DFT results

compound	space group	functional	result
C12H6N4	P-1	r²SCAN+rVV10	closest C–H contact distance 1.08 angstrom; closest C–N contact distance 1.16 angstrom; dNN(C–C) 1.38 angstrom
Hf3Zr2Ni2	C2/m	r2SCAN	closest Hf–Ni contact distance 2.56 angstrom; closest Zr–Ni contact distance 2.72 angstrom
C2HO2Cl3	P2_1/c	r²SCAN+rVV10	closest H–O contact distance 1.01 angstrom; closest C–O contact distance 1.22 angstrom; dNN(C–C) 1.55 angstrom; closest C–Cl contact distance 1.76 angstrom
LuSeCl	Pmmn	r²SCAN+rVV10	closest Lu–Cl contact distance 2.60 angstrom; closest Lu–Se contact distance 2.77 angstrom
Pr5Si3N9	Cmce	r2SCAN	closest Si–N contact distance 1.71 angstrom; closest Pr–N contact distance 2.39 angstrom
Ca3Cu8Ga	R3m	r2SCAN	dNN(Cu–Cu) 2.52 angstrom; closest Cu–Ga contact distance 2.86 angstrom; closest Ca–Cu contact distance 2.87 angstrom
RhPt2Zn	P4/mmm	r2SCAN	closest Pt–Zn contact distance 2.68 angstrom; closest Rh–Pt contact distance 2.76 angstrom
Rb2UPuSe6	Fm-3m	r²SCAN+rVV10	closest U–Se contact distance 2.66 angstrom; closest Pu–Se contact distance 2.77 angstrom; closest Rb–Se contact distance 3.84 angstrom
TlCo3O6	C2/m	r²SCAN+U	closest Co–O contact distance 1.88 angstrom; closest Tl–O contact distance 2.30 angstrom
RbBeMnS3	Cmcm	r2SCAN	closest Be–S contact distance 2.11 angstrom; closest Mn–S contact distance 2.39 angstrom; closest Rb–S contact distance 3.23 angstrom
CaZr(PO4)2	C2/m	r2SCAN	closest P–O contact distance 1.50 angstrom; closest Zr–O contact distance 2.03 angstrom; closest Ca–O contact distance 2.33 angstrom
CoNi6Sn	P-6m2	r2SCAN	dNN(Ni–Ni) 2.40 angstrom; closest Co–Ni contact distance 2.53 angstrom; closest Ni–Sn contact distance 2.55 angstrom
Hf2VAuC	P4/mmm	r2SCAN	closest V–C contact distance 2.01 angstrom; closest Hf–C contact distance 2.23 angstrom; closest Hf–Au contact distance 3.00 angstrom
SrPd4Sb12	Im-3	r²SCAN+rVV10	closest Pd–Sb contact distance 2.71 angstrom; closest Sr–Sb contact distance 3.61 angstrom
Ti2AuGa	P4/mmm	r2SCAN	closest Ti–Ga contact distance 2.79 angstrom; closest Ti–Au contact distance 2.86 angstrom
BaScPd2Ga2	P-3m1	r2SCAN	closest Pd–Ga contact distance 2.58 angstrom; closest Sc–Pd contact distance 2.91 angstrom; closest Ba–Ga contact distance 3.57 angstrom
Mg(BF4)2	C2/c	r²SCAN+rVV10	closest B–F contact distance 1.34 angstrom; closest Mg–F contact distance 1.95 angstrom
HfCuAu2	Pmmn	r2SCAN	closest Hf–Au contact distance 2.77 angstrom; closest Cu–Au contact distance 2.79 angstrom
Ta5Ru6In	P2/m	r2SCAN	closest Ta–Ru contact distance 2.69 angstrom; closest Ru–In contact distance 2.76 angstrom
Sc3AgC	Pm-3m	r2SCAN	closest Sc–C contact distance 2.26 angstrom; closest Sc–Ag contact distance 3.19 angstrom
MgNiP2O7	P-1	r²SCAN+U	closest P–O contact distance 1.50 angstrom; closest Ni–O contact distance 1.96 angstrom; closest Mg–O contact distance 2.01 angstrom
K2LiLuSb2	Ibam	r²SCAN+rVV10	closest Lu–Sb contact distance 2.94 angstrom; closest Li–Sb contact distance 2.98 angstrom; closest K–Sb contact distance 3.56 angstrom
SrLaAuSe3	Pnma	r²SCAN+rVV10	closest Au–Se contact distance 2.58 angstrom; closest La–Se contact distance 3.01 angstrom; closest Sr–Se contact distance 3.13 angstrom
NbW3Be8	P3m1	r2SCAN	dNN(Be–Be) 2.19 angstrom; closest W–Be contact distance 2.60 angstrom; closest Nb–Be contact distance 2.63 angstrom